formula, theory, remark, work of separation W_sep [J/m^2]
film of YGa₂(112̄0) on red lead (110), r²SCAN+rVV10, this method failed a lab check: work of separation, 1.45